HfMoO5 (Amm2) was studied in PBE, where its ρ equals 5.844 g cm⁻³, its ⟨dNN⟩ equals 1.912 angstrom, its lattice constant a equals 3.847 angstrom, its length of lattice vector b equals 3.867 angstrom, its c equals 13.54 angstrom and its average Hf-site bond length (6 nearest neighbors) equals 2.113 angstrom.